Formula & Symmetry & Case & Theory & C$_Q$(⁶⁹Ga) [MHz] & Quadrupolar asymmetry parameter η$_Q$ & Voronoi spin population of the atom [electrons] & Local s-channel spin population (PAW-sphere projection) [electrons] & l = 1 component of the spin population in the atom's PAW sphere [electrons] & Integrated d spin density inside the atomic PAW sphere [electrons] \\
\hline
wurtzite gallium nitride & #186 & Zn on the Ga site next to Zn on the Ga site, charge -1, spin 1/2, about Cs symmetry, nucleus: Ga with 4 N at 1.92 to 1.96 Å, 3.69 Å from the atom with the most spin, mean of 2 alike & HSE06 & -8.87 & 0.20 & -0.002 & -0.001 & -0.002 & 0.001 \\